Computed values

Formula & Space group & System & lab value & Theory & Remark & Result \\
\hline
Y-Ni-Sn compound YNi$_4$Sn$_6$ & I$\bar{4}$2m & - & - & r2SCAN meta-GGA & - & formation energy -0.26 eV per atom \\
ruthenium copper oxide (Ru$_2$CuO$_6$) & P4$_2$/mnm & neutral H interstitial, 36-site supercell, all Δμ = 0 relative to the elemental phases & - & r2SCAN+D3(BJ) & - & defect formation enthalpy ΔH$_f$ -0.95 eV \\
Sc-Fe-Pt compound Sc$_2$FePt & P4/mmm & (110) facet, 11.2 Å thin film & - & DFT (PBEsol) & - & DOS within ~0.2 eV of E$_F$ 0.941 states/eV per atom; spin polarization P close to the Fermi level -50.60 %; largest atomic spin magnetic moment 2.026 μB \\
CrVP$_2$O$_8$F$_2$ & P$\bar{1}$ & neutral O vacancy (site 1 of 4), 28-site supercell & - & HSE06 hybrid DFT & doubtful & calculated largest gap near E$_F$ 2.465 eV \\
IrRh2NiAl4 & Amm2 & - & - & DFT (PBEsol) & - & volume per atom 12.9 Å³/atom \\
Pb3SnS4 & C2/m & (010) surface, 10.4 Å film & - & r2SCAN+SOC & doubtful & WF 4.28 eV \\
cubic BaF$_2$ & - & (110) facet, 10.9 Å thin film & BaF2 (Fm-3m): surface energy = 0.28 J/m² (experimental) & HSE06 hybrid DFT & - & surface energy σ 0.44 J m⁻² \\
V-Mo compound VMo$_2$ & Cmcm & - & - & r2SCAN+D3(BJ) & - & formation energy -0.12 eV per atom \\